First-principles data

When Ca$_4$NaB$_3$N$_6$ [Im$\bar{3}$m] (face: (2 1 1)) is calculated with r2SCAN+rVV10, the surface energy γ of the (211) face with its energetically favored termination is 1.04 J/m^2.